Simulation summary

[rev-vdW-DF2] bare wurtzite ZnO(10-10), ordered monolayer of the thiol C6HF5S (R-SH → RS* + H*, R = pentafluorophenyl, H* on a surface anion), 3.98 molecules per nm², 2 per cell (remark: this kind of calculation missed its lab check; such tilts were far too large): mean tilt of the tails from the surface normal = 27.5 degrees
[rev-vdW-DF2] hydroxylated α-Al2O3(1-102), with 4.1 terminal OH and 4.1 bridging OH per nm², ordered monolayer of the aminosilane C14H16F17NSi (O-H* + R-SiMe2(NMe2) → O-SiMe2R* + HNMe2, R = 1H,1H,2H,2H-perfluorodecyl), 2.74 molecules per nm², 2 per cell (remark: this kind of calculation missed its lab check; such tilts were far too large): mean tilt of the tails from the surface normal = 40.5 degrees
[rev-vdW-DF2] uncoated hexagonal La2O3 (0001), ordered monolayer of C6H6O (R-OH → RO* + H*, R = phenyl, H* on a surface anion), packing density 2.99 molecules/nm², 2 per supercell (remark: this kind of calculation missed its lab check; such tilts were far too large; includes a rearrangement of the surface): mean tilt of the tails from the surface normal = 35.5 degrees
[rev-vdW-DF2] (111) face of bare gold, ordered monolayer of the alcohol C18H38O (R-OH → RO* + ½ H2, R = octadecyl), packing density 3.92 molecules/nm², 2 per supercell (remark: this kind of calculation missed its lab check; such tilts were far too large; without the herringbone reconstruction): mean tilt of the tails from the surface normal = 48 degrees